Relaxed structures from a DFT study of atomic I adsorbed on Co/Si-terminated CoSi(100) precovered with 3.4 CH2CHCH2 per nm²

They can include metastable forms and reference structures, such as a clean host or a free molecule. Learned potentials proposed many of the starting structures, and made any amorphous part.

A slab (C12Co48H20ISi48), relaxed in rev-vdW-DF2 with the first 48 atoms held:
129
Lattice="12.4992 0 0 -3.1248 9.3744 0 0 0 22.5" pbc="T T F"
Co 0 2.219 6
Co 6.25 2.219 6
Co 3.125 5.344 6
Co 9.374 5.344 6
Co 0 8.469 6
Co 6.25 8.469 6
Si 0.983 0 6.055
Si 7.232 0 6.055
Si 4.107 3.125 6.055
Si 10.357 3.125 6.055
Si 0.983 6.25 6.055
Si 7.232 6.25 6.055
Si 4.687 0.58 6.874
Si 10.937 0.58 6.874
Co 2.468 1.562 6.929
Co 8.718 1.562 6.929
Si 1.562 3.704 6.874
Si 7.812 3.704 6.874
Co -0.657 4.687 6.929
Co 5.593 4.687 6.929
Si -1.562 6.829 6.874
Si 4.687 6.829 6.874
Co 2.468 7.812 6.929
Co 8.718 7.812 6.929
Co 4.687 2.468 8.21
Co 10.937 2.468 8.21
Co 1.562 5.593 8.21
Co 7.812 5.593 8.21
Co -1.562 8.718 8.21
Co 4.687 8.718 8.21
Si 0.58 1.562 8.264
Si 6.829 1.562 8.264
Si 3.704 4.687 8.264
Si 9.954 4.687 8.264
Si 0.58 7.812 8.264
Si 6.829 7.812 8.264
Co 5.344 0 9.139
Co 11.594 0 9.139
Si 3.125 0.983 9.084
Si 9.374 0.983 9.084
Co 2.219 3.125 9.139
Co 8.469 3.125 9.139
Si 0 4.107 9.084
Si 6.25 4.107 9.084
Co -0.906 6.25 9.139
Co 5.344 6.25 9.139
Si 3.125 7.232 9.084
Si 9.374 7.232 9.084
Co 0.032 2.248 10.422
Co 6.267 2.245 10.417
Co 3.14 5.344 10.414
Co 9.388 5.342 10.422
Co 0.018 8.478 10.41
Co 6.27 8.471 10.41
Si 0.992 0.014 10.471
Si 4.105 3.133 10.504
Si 10.367 3.138 10.484
Si 0.977 6.229 10.499
Si 7.23 6.228 10.5
Si 4.108 9.365 10.476
Si 4.697 0.564 11.274
Si 10.97 0.558 11.303
Co 8.722 1.545 11.306
Si 1.594 3.681 11.34
Si 7.832 3.667 11.349
Si -1.551 6.812 11.305
Si 4.698 6.797 11.329
Co 2.481 7.752 11.312
Co 8.71 7.802 11.303
Co 2.478 1.535 11.379
Co -0.657 4.669 11.414
Co 5.593 4.67 11.379
Co 10.994 2.447 12.549
Co -1.537 8.723 12.536
Co 4.729 2.456 12.576
Co 7.83 5.532 12.619
Co 1.579 5.578 12.594
Co 4.723 8.708 12.553
Si 0.596 1.529 12.846
Si 6.849 1.575 12.804
Si 6.848 7.75 12.809
Si 0.579 7.783 12.823
Si 9.963 4.617 12.855
Si 3.714 4.686 12.877
Co 2.273 9.306 13.281
Si 9.481 0.871 13.402
Si 9.425 7.166 13.402
Co 2.291 3.028 13.498
Co -0.976 6.224 13.516
Co 5.393 6.168 13.509
Co 8.466 9.239 13.513
Si 3.291 0.829 13.586
Co 8.549 2.938 13.565
Si 0.136 3.997 13.632
Si 3.173 7.181 13.577
Si 6.29 4.031 13.683
C -1.257 5.364 15.438
C 5.837 6.861 15.439
C 2.905 0.888 15.471
C 8.642 2.092 15.504
C 2.145 2.172 15.479
C 7.993 3.348 15.5
C 2.788 3.412 15.486
C 6.5 3.502 15.537
C -0.494 4.076 15.457
C 4.564 6.296 15.516
C -0.64 6.62 15.522
C 3.295 7.099 15.502
H 5.945 7.947 15.491
H 3.871 3.416 15.62
H 8.028 1.202 15.684
H 1.081 2.096 15.72
H 5.999 2.534 15.697
H 11.379 3.204 15.69
H 10.172 5.324 15.661
H 0.434 6.689 15.707
H 2.298 0.042 15.813
H 8.565 4.227 15.813
H 2.268 4.309 15.824
H 4.468 5.261 15.836
H 6.711 6.307 15.784
H 9.662 2.015 15.892
H -1.235 7.473 15.85
H 3.844 0.936 16.045
H 2.459 6.578 15.985
H 3.415 8.097 15.951
I 8.64 9.144 16.071
H 0.334 4.108 16.182
H 6.168 4.221 16.299

A slab (C12Co48H20ISi48), relaxed in rev-vdW-DF2 with the first 48 atoms held:
129
Lattice="12.4992 0 0 -3.1248 9.3744 0 0 0 22.5" pbc="T T F"
Co 0 2.219 6
Co 6.25 2.219 6
Co 3.125 5.344 6
Co 9.374 5.344 6
Co 0 8.469 6
Co 6.25 8.469 6
Si 0.983 0 6.055
Si 7.232 0 6.055
Si 4.107 3.125 6.055
Si 10.357 3.125 6.055
Si 0.983 6.25 6.055
Si 7.232 6.25 6.055
Si 4.687 0.58 6.874
Si 10.937 0.58 6.874
Co 2.468 1.562 6.929
Co 8.718 1.562 6.929
Si 1.562 3.704 6.874
Si 7.812 3.704 6.874
Co -0.657 4.687 6.929
Co 5.593 4.687 6.929
Si -1.562 6.829 6.874
Si 4.687 6.829 6.874
Co 2.468 7.812 6.929
Co 8.718 7.812 6.929
Co 4.687 2.468 8.21
Co 10.937 2.468 8.21
Co 1.562 5.593 8.21
Co 7.812 5.593 8.21
Co -1.562 8.718 8.21
Co 4.687 8.718 8.21
Si 0.58 1.562 8.264
Si 6.829 1.562 8.264
Si 3.704 4.687 8.264
Si 9.954 4.687 8.264
Si 0.58 7.812 8.264
Si 6.829 7.812 8.264
Co 5.344 0 9.139
Co 11.594 0 9.139
Si 3.125 0.983 9.084
Si 9.374 0.983 9.084
Co 2.219 3.125 9.139
Co 8.469 3.125 9.139
Si 0 4.107 9.084
Si 6.25 4.107 9.084
Co -0.906 6.25 9.139
Co 5.344 6.25 9.139
Si 3.125 7.232 9.084
Si 9.374 7.232 9.084
Co 0.025 2.226 10.419
Co 6.259 2.242 10.412
Co 3.157 5.345 10.413
Co 9.384 5.361 10.419
Co 0.011 8.479 10.416
Co 6.271 8.473 10.415
Si 4.109 3.128 10.51
Si 10.358 3.138 10.468
Si 7.232 6.238 10.51
Si 0.988 6.255 10.466
Si -2.138 9.364 10.498
Si 4.106 9.369 10.481
Si 4.687 0.573 11.277
Si 10.959 0.559 11.3
Co 8.713 1.552 11.307
Si 1.602 3.68 11.302
Co -0.659 4.688 11.306
Si 4.706 6.797 11.338
Co 2.485 7.766 11.306
Co 2.476 1.532 11.392
Si 7.827 3.672 11.355
Co 5.602 4.671 11.379
Si -1.56 6.785 11.357
Co 8.713 7.782 11.365
Co 10.981 2.484 12.544
Co 1.624 5.593 12.535
Co 4.702 2.459 12.6
Co 7.843 5.542 12.615
Co -1.559 8.653 12.58
Co 4.723 8.706 12.563
Si 0.606 1.493 12.81
Si 6.847 1.572 12.832
Si 6.851 7.749 12.836
Si 0.584 7.781 12.828
Si 3.721 4.663 12.862
Si 9.97 4.67 12.886
Co 2.245 9.323 13.289
Si 9.465 0.87 13.41
Si 0.104 4.001 13.379
Co 8.571 2.94 13.528
Co 2.183 3.066 13.547
Co -0.776 6.055 13.537
Co 5.397 6.148 13.519
Co 8.447 9.315 13.458
Si 3.248 0.82 13.618
Si 3.171 7.206 13.563
Si 6.298 4.02 13.673
Si 9.43 7.185 13.674
C 2.807 0.996 15.493
C 2.755 2.492 15.491
C 7.717 2.673 15.462
C 6.377 3.353 15.497
C 8.892 3.433 15.501
C -1.538 6.017 15.514
C 4.529 6.183 15.493
C -0.267 6.603 15.466
C 5.816 6.726 15.478
C 3.293 7.039 15.48
C 1.58 3.257 15.554
C 9.724 6.854 15.554
H -0.164 7.683 15.595
H 5.941 7.806 15.588
H 1.829 0.546 15.723
H 7.766 1.611 15.722
H 5.569 2.627 15.653
H 3.698 3.007 15.68
H 8.79 4.505 15.664
H 0.634 2.757 15.798
H 9.827 2.973 15.824
H -1.61 4.969 15.811
H 4.39 5.136 15.775
H 0.597 6.015 15.766
H 6.668 6.133 15.814
H 1.659 4.297 15.877
H 3.463 8.024 15.943
I 11.119 0.479 15.955
H 2.434 6.557 15.957
H -2.59 7.822 16.039
H 8.871 6.385 16.064
H 3.581 0.588 16.162
H 6.326 4.123 16.283

A slab (C12Co48H20ISi48), relaxed in rev-vdW-DF2 with the first 48 atoms held:
129
Lattice="12.4992 0 0 -3.1248 9.3744 0 0 0 22.5" pbc="T T F"
Co 0 2.219 6
Co 6.25 2.219 6
Co 3.125 5.344 6
Co 9.374 5.344 6
Co 0 8.469 6
Co 6.25 8.469 6
Si 0.983 0 6.055
Si 7.232 0 6.055
Si 4.107 3.125 6.055
Si 10.357 3.125 6.055
Si 0.983 6.25 6.055
Si 7.232 6.25 6.055
Si 4.687 0.58 6.874
Si 10.937 0.58 6.874
Co 2.468 1.562 6.929
Co 8.718 1.562 6.929
Si 1.562 3.704 6.874
Si 7.812 3.704 6.874
Co -0.657 4.687 6.929
Co 5.593 4.687 6.929
Si -1.562 6.829 6.874
Si 4.687 6.829 6.874
Co 2.468 7.812 6.929
Co 8.718 7.812 6.929
Co 4.687 2.468 8.21
Co 10.937 2.468 8.21
Co 1.562 5.593 8.21
Co 7.812 5.593 8.21
Co -1.562 8.718 8.21
Co 4.687 8.718 8.21
Si 0.58 1.562 8.264
Si 6.829 1.562 8.264
Si 3.704 4.687 8.264
Si 9.954 4.687 8.264
Si 0.58 7.812 8.264
Si 6.829 7.812 8.264
Co 5.344 0 9.139
Co 11.594 0 9.139
Si 3.125 0.983 9.084
Si 9.374 0.983 9.084
Co 2.219 3.125 9.139
Co 8.469 3.125 9.139
Si 0 4.107 9.084
Si 6.25 4.107 9.084
Co -0.906 6.25 9.139
Co 5.344 6.25 9.139
Si 3.125 7.232 9.084
Si 9.374 7.232 9.084
Co 0.035 2.242 10.42
Co 6.266 2.246 10.418
Co 3.138 5.343 10.415
Co 9.388 5.341 10.423
Co 0.02 8.476 10.412
Co 6.269 8.473 10.41
Si 0.993 0.013 10.467
Si 4.104 3.135 10.505
Si 10.37 3.136 10.479
Si 0.98 6.229 10.499
Si 7.229 6.23 10.5
Si 4.108 9.367 10.476
Si 4.698 0.567 11.274
Si 10.97 0.554 11.303
Co 8.72 1.55 11.307
Si 1.591 3.683 11.343
Si 7.829 3.67 11.347
Si -1.551 6.807 11.303
Si 4.697 6.8 11.328
Co 2.484 7.755 11.312
Co 8.708 7.803 11.304
Co 2.477 1.537 11.381
Co -0.653 4.669 11.402
Co 5.591 4.673 11.38
Co 10.991 2.439 12.544
Co -1.54 8.716 12.532
Co 4.724 2.46 12.58
Co 7.834 5.54 12.619
Co 1.569 5.584 12.601
Co 4.725 8.713 12.555
Si 0.598 1.516 12.842
Si 6.848 1.578 12.807
Si 9.963 4.62 12.824
Si 0.576 7.783 12.804
Si 6.847 7.752 12.813
Si 3.707 4.685 12.883
Co 2.272 9.312 13.282
Si 9.476 0.872 13.401
Si 9.435 7.162 13.408
Co 2.273 3.032 13.506
Co -0.974 6.225 13.548
Co 5.388 6.173 13.509
Co 8.469 9.233 13.526
Si 3.286 0.831 13.579
Co 8.55 2.948 13.563
Si 0.107 3.971 13.629
Si 3.175 7.183 13.572
Si 6.282 4.037 13.681
C 5.835 6.856 15.442
C 2.93 0.863 15.467
C 2.14 2.128 15.471
C 8.669 2.167 15.525
C 2.737 3.391 15.509
C 7.993 3.404 15.499
C 6.498 3.526 15.539
C -0.481 4.134 15.465
C -0.438 5.628 15.48
C 4.555 6.306 15.514
C 3.298 7.127 15.498
H 5.955 7.94 15.498
H 10.992 3.755 15.565
C -1.567 6.452 15.556
H 8.082 1.263 15.729
H 1.074 2.012 15.68
H 6.018 2.548 15.703
H 3.817 3.435 15.658
H 0.539 6.084 15.661
H 2.345 0.003 15.816
H 8.554 4.306 15.767
H 4.443 5.271 15.83
H 9.966 6.002 15.811
H 6.703 6.292 15.789
H 9.7 2.117 15.884
H 2.179 4.259 15.862
H -1.469 7.493 15.864
H 3.439 8.132 15.923
H 3.874 0.934 16.029
H 2.459 6.632 16.002
I 8.536 9.308 16.084
H 0.153 3.663 16.229
H 6.149 4.241 16.298

A slab (C12Co48H20ISi48), relaxed in rev-vdW-DF2 with the first 48 atoms held:
129
Lattice="12.4992 0 0 -3.1248 9.3744 0 0 0 22.5" pbc="T T F"
Co 0 2.219 6
Co 6.25 2.219 6
Co 3.125 5.344 6
Co 9.374 5.344 6
Co 0 8.469 6
Co 6.25 8.469 6
Si 0.983 0 6.055
Si 7.232 0 6.055
Si 4.107 3.125 6.055
Si 10.357 3.125 6.055
Si 0.983 6.25 6.055
Si 7.232 6.25 6.055
Si 4.687 0.58 6.874
Si 10.937 0.58 6.874
Co 2.468 1.562 6.929
Co 8.718 1.562 6.929
Si 1.562 3.704 6.874
Si 7.812 3.704 6.874
Co -0.657 4.687 6.929
Co 5.593 4.687 6.929
Si -1.562 6.829 6.874
Si 4.687 6.829 6.874
Co 2.468 7.812 6.929
Co 8.718 7.812 6.929
Co 4.687 2.468 8.21
Co 10.937 2.468 8.21
Co 1.562 5.593 8.21
Co 7.812 5.593 8.21
Co -1.562 8.718 8.21
Co 4.687 8.718 8.21
Si 0.58 1.562 8.264
Si 6.829 1.562 8.264
Si 3.704 4.687 8.264
Si 9.954 4.687 8.264
Si 0.58 7.812 8.264
Si 6.829 7.812 8.264
Co 5.344 0 9.139
Co 11.594 0 9.139
Si 3.125 0.983 9.084
Si 9.374 0.983 9.084
Co 2.219 3.125 9.139
Co 8.469 3.125 9.139
Si 0 4.107 9.084
Si 6.25 4.107 9.084
Co -0.906 6.25 9.139
Co 5.344 6.25 9.139
Si 3.125 7.232 9.084
Si 9.374 7.232 9.084
Co 0.033 2.223 10.407
Co 6.258 2.245 10.426
Co 3.152 5.349 10.423
Co 9.38 5.348 10.415
Co 0.011 8.488 10.414
Co 6.28 8.47 10.413
Si 0.983 0.005 10.499
Si 7.238 0.009 10.464
Si 4.108 3.127 10.519
Si 10.362 3.117 10.46
Si 0.984 6.24 10.48
Si 7.231 6.239 10.512
Si 4.689 0.55 11.339
Si 10.977 0.542 11.313
Co 8.733 1.536 11.302
Si 1.585 3.677 11.339
Si 7.831 3.667 11.339
Co -0.65 4.639 11.304
Si -1.567 6.821 11.274
Si 4.717 6.824 11.296
Co 2.468 7.809 11.3
Co 2.467 1.55 11.367
Co 5.59 4.664 11.436
Co 8.725 7.782 11.381
Co 10.989 2.455 12.525
Co 4.757 8.757 12.547
Co 4.703 2.398 12.613
Co 1.589 5.586 12.568
Co 7.819 5.55 12.601
Co -1.538 8.72 12.582
Si 0.592 1.545 12.835
Si 6.827 1.531 12.806
Si 9.946 4.641 12.808
Si 0.593 7.833 12.821
Si 3.718 4.622 12.866
Si 6.87 7.769 12.865
Co -0.867 6.199 13.277
Si 9.512 0.891 13.448
Si 3.205 7.153 13.374
Co 2.236 3.027 13.539
Co 8.529 2.95 13.465
Si 0.019 4.071 13.539
Co 5.301 6.252 13.498
Co 2.304 9.216 13.549
Si 9.506 7.061 13.587
Co 8.493 9.284 13.56
Si 3.179 0.903 13.691
Si 6.384 3.989 13.66
C -0.052 3.784 15.436
C 5.813 6.792 15.433
C 4.927 0.347 15.477
C 1.213 2.978 15.488
C 2.462 3.604 15.52
C 5.907 4.273 15.515
C 5.15 5.559 15.481
C 9.501 7.205 15.509
C 2.546 8.523 15.522
C 9.403 8.697 15.466
H -2.145 9.229 15.476
C 11.361 0.064 15.64
C 3.429 0.389 15.55
H 2.46 4.691 15.624
H 6.894 6.798 15.554
H 5.464 1.275 15.702
H -0.955 3.238 15.736
H 5.311 7.712 15.734
H -0.105 8.752 15.708
H 1.13 1.923 15.754
H 4.106 5.552 15.793
H 2.027 7.597 15.797
H 3.588 8.592 15.84
H 11.431 1.122 15.893
H 3.333 3.09 15.922
H 5.343 3.436 15.945
H -2.052 6.847 15.945
I 8.593 2.153 15.952
H 0.023 4.719 16.011
H 8.666 6.71 16.02
H 7.326 8.952 15.991
H 6.851 4.372 16.073
H 3.046 1.066 16.328

A slab (C12Co48H20Si48), relaxed in rev-vdW-DF2 with the first 48 atoms held:
128
Lattice="12.4992 0 0 -3.1248 9.3744 0 0 0 22.5" pbc="T T F"
Co 0 2.219 6
Co 6.25 2.219 6
Co 3.125 5.344 6
Co 9.374 5.344 6
Co 0 8.469 6
Co 6.25 8.469 6
Si 0.983 0 6.055
Si 7.232 0 6.055
Si 4.107 3.125 6.055
Si 10.357 3.125 6.055
Si 0.983 6.25 6.055
Si 7.232 6.25 6.055
Si 4.687 0.58 6.874
Si 10.937 0.58 6.874
Co 2.468 1.562 6.929
Co 8.718 1.562 6.929
Si 1.562 3.704 6.874
Si 7.812 3.704 6.874
Co -0.657 4.687 6.929
Co 5.593 4.687 6.929
Si -1.562 6.829 6.874
Si 4.687 6.829 6.874
Co 2.468 7.812 6.929
Co 8.718 7.812 6.929
Co 4.687 2.468 8.21
Co 10.937 2.468 8.21
Co 1.562 5.593 8.21
Co 7.812 5.593 8.21
Co -1.562 8.718 8.21
Co 4.687 8.718 8.21
Si 0.58 1.562 8.264
Si 6.829 1.562 8.264
Si 3.704 4.687 8.264
Si 9.954 4.687 8.264
Si 0.58 7.812 8.264
Si 6.829 7.812 8.264
Co 5.344 0 9.139
Co 11.594 0 9.139
Si 3.125 0.983 9.084
Si 9.374 0.983 9.084
Co 2.219 3.125 9.139
Co 8.469 3.125 9.139
Si 0 4.107 9.084
Si 6.25 4.107 9.084
Co -0.906 6.25 9.139
Co 5.344 6.25 9.139
Si 3.125 7.232 9.084
Si 9.374 7.232 9.084
Co 6.267 2.244 10.418
Co 0.031 2.253 10.422
Co 3.14 5.347 10.414
Co 9.389 5.33 10.419
Co 0.012 8.48 10.415
Co 6.267 8.472 10.41
Si 0.988 0.015 10.48
Si 4.105 3.134 10.506
Si 10.366 3.138 10.496
Si 0.976 6.232 10.499
Si 7.228 6.223 10.499
Si 4.106 9.368 10.476
Si 4.695 0.566 11.273
Si 10.959 0.563 11.274
Co 8.727 1.545 11.311
Si 1.6 3.688 11.342
Si -1.559 6.811 11.313
Si 4.701 6.799 11.332
Co 2.478 7.753 11.312
Co 8.715 7.775 11.272
Co 2.479 1.543 11.383
Si 7.831 3.664 11.35
Co -0.651 4.67 11.415
Co 5.591 4.672 11.376
Co 4.714 8.71 12.549
Co 11.011 2.445 12.568
Co 4.733 2.458 12.581
Co 7.837 5.531 12.614
Co 1.588 5.588 12.597
Co -1.543 8.728 12.55
Si 6.852 1.571 12.806
Si 9.962 4.624 12.848
Si 0.579 7.787 12.821
Si 6.859 7.765 12.827
Si 0.626 1.558 12.872
Si 3.726 4.7 12.885
Co 2.268 9.308 13.279
Si 9.496 0.859 13.408
Si 9.405 7.201 13.404
Co 8.472 9.309 13.366
Co 2.304 3.046 13.508
Co -0.971 6.225 13.516
Co 5.406 6.182 13.514
Si 3.29 0.833 13.591
Co 8.549 2.938 13.57
Si 0.148 4.022 13.629
Si 3.18 7.186 13.577
Si 6.283 4.041 13.678
C -1.274 5.374 15.426
C 5.882 6.877 15.431
C 2.834 0.886 15.467
C 8.643 2.106 15.512
C 2.1 2.189 15.467
C 2.777 3.415 15.492
C 7.987 3.358 15.5
C 6.493 3.505 15.531
C -0.504 4.09 15.45
C 4.601 6.317 15.508
C -0.655 6.628 15.522
C 3.331 7.12 15.503
H 5.996 7.962 15.488
H 3.858 3.392 15.645
H 10.154 5.328 15.642
H 8.036 1.211 15.691
H 1.037 2.153 15.715
H 5.996 2.534 15.682
H 11.363 3.219 15.668
H 0.417 6.696 15.723
H 2.202 0.042 15.761
H 8.554 4.241 15.812
H 2.276 4.321 15.836
H 4.503 5.284 15.836
H 6.748 6.309 15.778
H -1.244 7.486 15.846
H 9.663 2.047 15.9
H 3.453 8.124 15.937
H 2.502 6.603 16.004
H 3.746 0.903 16.086
H 0.314 4.124 16.186
H 6.155 4.218 16.298
